Na2Si2O5 (Pbcn): theory against experiment

### Formation energy
| source | value | notes |
|---|---|---|
| r2SCAN+rVV10 | -2.75 eV/atom | calculated |
| r2SCAN meta-GGA | -2.723 eV/atom | calculated |
| HSE06 hybrid DFT | -2.614 eV/atom | calculated |
| experiment | -589.22 kcal/mol, or -2.839 eV/atom | formation enthalpy, α, 298 K, form stable above 951 K |

### Density
| source | value | notes |
|---|---|---|
| r2SCAN+rVV10 | 2.54 g/cm³ | calculated |
| HSE06 hybrid DFT | 2.48 g/cm³ | calculated |
| r2SCAN meta-GGA | 2.51 g/cm³ | calculated |
| experiment | 2.48 g/cm³ | α, high-temperature orthorhombic |
| experiment | 2.47 g/cm³ | high-temperature form |